Simulation summary

Task: estimate the HSE result for Ir7Mn2 (space group P-31m) (remark: not the ground state; doubtful).
Answer: formation enthalpy -0.15 eV per atom

Measurements on unstrained Cu2ZnGeSe4 (tetragonal) find a band gap of 1.63 eV.
Task: estimate the HSE result for wurtzite-stannite Cu2ZnGeSe4 (-0.8% biaxial strain in the (100) plane).
Answer: computed bandgap energy 1.01 eV